Computed values

- Na<sub>2</sub>Y<sub>2</sub>HfSe<sub>6</sub> (space group C2/m): HSE06 hybrid DFT computed smallest valence-to-conduction band separation at the same k-point 2.80 eV, computed energy gap including spin-orbit interaction 2.11 eV, computed SOC-corrected minimum direct gap 2.76 eV
- Ba<sub>6</sub>BiAs<sub>2</sub>P (space group P2<sub>1</sub>/c): r2SCAN+rVV10 formation energy from the elements -1.18 eV atom⁻¹